L12 CuNi3
functional: r2SCAN
net magnetic moment: 0.43 μB/atom

Sr2Zn(OH)6 (strontium hexahydroxozincate) in P21/c, #14
functional: r2SCAN+rVV10
net magnetic moment: 0.00 μB/atom